Calculated properties

Compound & Symmetry & Theory & Result \\
\hline
NaCdAlS3 & Cc, no. 9 & HSE06 & calculated least direct gap 3.82 eV \\
ScInS3 & Pnma & HSE06 & calculated least direct gap 3.39 eV; calculated band gap with spin-orbit coupling 3.18 eV \\
Cs3LaThSnS6 & P6322 & HSE06 & calculated least direct gap 2.87 eV \\
BeIn2SiS4 & P2/c & HSE06 & calculated least direct gap 2.23 eV \\
Ba2BiAlO6 & P2_1/m, no. 11 & HSE06 & calculated least direct gap 2.47 eV; calculated band gap with spin-orbit coupling 2.46 eV \\
CuGaAlO3(OH) & Pmn2_1, no. 31 & HSE06 & calculated least direct gap 3.60 eV \\
MnHfO3 & R3c & r2SCANh & calculated least direct gap 4.27 eV; calculated band gap with spin-orbit coupling 4.23 eV; density 7.83 g/cm³; energy above competing phases 16 meV/atom \\
B3C17 & R-3, no. 148 & HSE06 & calculated least direct gap 1.59 eV \\